Formula & Symmetry & Case & Theory & Surface energy [J/m²] \\
\hline
CoZn3 & I4/mmm & (116) surface & r2SCAN+rVV10 & 1.6 \\
Lu2Mg2Si2Te & R-3m & (01-15)-oriented surface & r2SCAN+rVV10 & 0.8 \\